First-principles data

1. LiAl₃ (Pm3̄m, No. 221), randomly located aluminum vacancy defects (V_Al), c = 5.8/100 per lattice site, or 8% relative to Al sites only: r²SCAN on PBEsol geometries rough share of the projected density of states at the Fermi level (on Li) 13 %, rough share of the projected density of states at the Fermi level (on Al) 87 %
2. clean TiN(100), HfCl4 adsorbed on a full inhibitor layer of trimethoxy(propyl)silane (bound by Si(nPr)(OMe)3 → SiC5H13O2* + CH3O*; 1.7 per nm²), A = 1.78 nm² per cell: optB88-vdW//r²SCAN+rVV10 (remark: not checked against measurements; its electronic state is in doubt) molecular adsorption energy (negative if bound) -0.65 eV
3. bare α-Al2O3(0001), surface Al atom (bonded to 3 O, and to C and Zn of the adsorbate; 0.3 Å above the adsorbate-free surface's top heavy atom) beside intact adsorbed ZnEt2, coverage 0.73 per nm²: PBEsol ΔSCF on r²SCAN+rVV10 geometries (remark: its lab check passed, but had no case like this; at best metastable, as a reacted form is lower) core-level Al 2p3/2 binding-energy shift (relative to the substrate's own line) 0.21 eV
4. Al (aluminum) (Fm3̄m, No. 225), Co_Al + O_i defect complex, supercell, N_sites = 108: PBEsol on rescaled r²SCAN geometries (remark: not checked against measurements; takes r2SCAN's k-mesh correction, which is too large for this functional; too high if the lone guest has a lower state with a moment; may not be converged with the k-mesh) binding energy (of the most stable configuration found, positive if they attract) 0.058 eV